{"formula": "transition state in the aqueous oxidation of the Ge-Ge bond of GeH2(GeH3)-GeH3 (a cluster model of germanium) by H2O2", "case": "3 further explicit waters, etchant at 1 mol/L, one-step oxidation; at this point: 2 Ge-O bonds form, Ge-Ge breaks, O-O breaks and 4 H transfers", "xc": "B3LYP-D4/C-PCM", "r(Ge–Ge_leaving) [Å]": 2.622, "imaginary-mode frequency νi (magnitude) [1/cm]": 531, "internuclear distance of the nascent Ge–O bond [Å]": 2.316, "attack angle relative to the bond to the leaving group [degrees]": 57}
{"formula": "second transition state in the aqueous cleavage of the Ge-Ge bond of GeH2(GeH3)-GeH3 (a cluster model of germanium) by H3PO4", "case": "3 further explicit waters, etchant at 1 mol/L, direct path with no adduct; at this point: H transfer", "xc": "B3LYP-D4/C-PCM", "r(Ge–Ge_leaving) [Å]": 7.037, "imaginary-mode frequency νi (magnitude) [1/cm]": 697}
{"formula": "second transition state in the aqueous cleavage of the Ge-Ge bond of Ge(GeH3)(OH)2-GeH3 (a cluster model of germanium) by H2F3⁻", "case": "3 further explicit waters, etchant at 1 mol/L, associative path; at this point: Ge-Ge breaks", "xc": "B3LYP-D4/C-PCM", "r(Ge–Ge_leaving) [Å]": 3.556, "imaginary-mode frequency νi (magnitude) [1/cm]": 58}
{"formula": "the transition state in the aqueous cleavage of the Ge-Ge bond of Ge(GeH3)3-GeH3 (a cluster model of germanium) by HF", "case": "3 further explicit waters, etchant at 1 mol/L, direct path with no adduct; at this point: Ge-F forms, Ge-Ge breaks and 4 H transfers", "xc": "B3LYP-D4/C-PCM", "r(Ge–Ge_leaving) [Å]": 3.535, "imaginary-mode frequency νi (magnitude) [1/cm]": 424, "internuclear distance of the nascent Ge–F bond [Å]": 1.886, "attack angle relative to the bond to the leaving group [degrees]": 178}
{"formula": "first transition state in the aqueous oxidation of the Ge-Ge bond of GeH(GeH3)F-GeH3 (a cluster model of germanium) by H2O2", "case": "3 further explicit waters, etchant at 1 mol/L, multistep oxidation; at this point: Ge-O forms and 2 H transfers", "xc": "B3LYP-D4/C-PCM", "r(Ge–Ge_leaving) [Å]": 2.444, "imaginary-mode frequency νi (magnitude) [1/cm]": 440, "internuclear distance of the nascent Ge–O bond [Å]": 2.050, "attack angle relative to the bond to the leaving group [degrees]": 96}
{"formula": "the transition state in the aqueous oxidation of the Ge-Ge bond of GeH(GeH3)2-GeH3 (a cluster model of germanium) by peracetic acid", "case": "3 further explicit waters, etchant at 1 mol/L, one-step oxidation; at this point: 2 Ge-O bonds form, Ge-Ge breaks and O-O breaks", "xc": "B3LYP-D4/C-PCM", "r(Ge–Ge_leaving) [Å]": 2.591, "imaginary-mode frequency νi (magnitude) [1/cm]": 510, "internuclear distance of the nascent Ge–O bond [Å]": 2.432, "attack angle relative to the bond to the leaving group [degrees]": 57}
{"formula": "second transition state in the aqueous oxidation of the Ge-Ge bond of GeH(OH)2-GeH3 (a cluster model of germanium) by H2O2", "case": "3 further explicit waters, etchant at 1 mol/L, multistep oxidation; at this point: Ge-O forms, Ge-Ge breaks and O-O breaks", "xc": "B3LYP-D4/C-PCM", "r(Ge–Ge_leaving) [Å]": 2.525, "imaginary-mode frequency νi (magnitude) [1/cm]": 450}
{"formula": "fourth transition state in the aqueous cleavage of the Ge-Ge bond of GeHF2-GeH3 (a cluster model of germanium) by F⁻", "case": "3 further explicit waters, etchant at 1 mol/L, associative path; at this point: H transfer", "xc": "B3LYP-D4/C-PCM", "r(Ge–Ge_leaving) [Å]": 4.313, "imaginary-mode frequency νi (magnitude) [1/cm]": 1110}
{"formula": "intermediate in the aqueous cleavage of the Ge-Ge bond of GeH2(GeH3)-GeH3 (a cluster model of germanium) by water (helped by F⁻)", "case": "3 further explicit waters, etchant at 1 mol/L, direct path with no adduct; at this point: with the bond broken and a new group on the center", "xc": "B3LYP-D4/C-PCM", "r(Ge–Ge_leaving) [Å]": 4.196, "Ge–O distance to the incoming group [Å]": 1.840, "entering group–reaction centre–leaving group bond angle [degrees]": 89}
{"formula": "first transition state in the aqueous cleavage of the Ge-Ge bond of Ge(GeH3)(OH)2-GeH3 (a cluster model of germanium) by water (helped by H3PO4)", "case": "3 further explicit waters, etchant at 1 mol/L, direct path with no adduct; at this point: Ge-O forms, Ge-Ge breaks and H transfer", "xc": "B3LYP-D4/C-PCM", "r(Ge–Ge_leaving) [Å]": 3.361, "imaginary-mode frequency νi (magnitude) [1/cm]": 80, "internuclear distance of the nascent Ge–O bond [Å]": 1.836, "attack angle relative to the bond to the leaving group [degrees]": 168}
{"formula": "GeH(GeH₃)₂-GeH₃ dissolved in water", "case": "bond at the dash intact, prior to any attack", "xc": "B3LYP-D4/C-PCM", "r(Ge–Ge_leaving) [Å]": 2.438}
{"formula": "second transition state in the aqueous cleavage of the Ge-Ge bond of Ge(OGeH3)3-GeH3 (a cluster model of germanium under its native oxide) by OH⁻", "case": "3 further explicit waters, etchant at 1 mol/L, associative path; at this point: Ge-Ge breaks", "xc": "B3LYP-D4/C-PCM", "r(Ge–Ge_leaving) [Å]": 3.285, "imaginary-mode frequency νi (magnitude) [1/cm]": 102}
{"formula": "intermediate in the aqueous oxidation of the Ge-Ge bond of Ge(GeH3)(OH)2-GeH3 (a cluster model of germanium) by peracetic acid", "case": "3 further explicit waters, etchant at 1 mol/L, multistep oxidation; at this point: adduct", "xc": "B3LYP-D4/C-PCM", "r(Ge–Ge_leaving) [Å]": 2.448}
{"formula": "third intermediate in the aqueous cleavage of the Ge-Ge bond of GeHF2-GeH3 (a cluster model of germanium) by HF2⁻", "case": "3 further explicit waters, etchant at 1 mol/L, associative path; at this point: with the bond broken and a new group on the center", "xc": "B3LYP-D4/C-PCM", "r(Ge–Ge_leaving) [Å]": 4.253}
{"formula": "second transition state in the aqueous oxidation of the Ge-Ge bond of GeHF2-GeH3 (a cluster model of germanium) by H2O2", "case": "3 further explicit waters, etchant at 1 mol/L, multistep oxidation; at this point: Ge-O forms, Ge-Ge breaks, O-O breaks and H transfer", "xc": "B3LYP-D4/C-PCM", "r(Ge–Ge_leaving) [Å]": 2.549, "imaginary-mode frequency νi (magnitude) [1/cm]": 463}